Calculated properties

## thermal ALD of TiSi2 on Si/Ti-terminated C54-TiSi2(131) (axes a < b < c) from Ti(C6H6)2, then SiH2I2, doses: 10 Pa for 2 s then 100 Pa for 10 s, with 5 s purges
a mean-field microkinetic model on optB88-vdW//rev-vdW-DF2 (worse than guessing on published processes) results
remark: this model missed its lab check; the model has no sink for the precursor's carbon, so any that stays limits growth; saturation is unsure, as dense layers rebuild the surface; no growth of TiSi2, with solid SiC favoured; that may be false, as this functional puts deposition too far uphill; the lack of growth may be false, as a ligand can't leave in the model
net Si deposition per ALD cycle at 100 °C: 0.00 atoms/nm²
net Ti deposition per ALD cycle at 100 °C: 0.00 atoms/nm²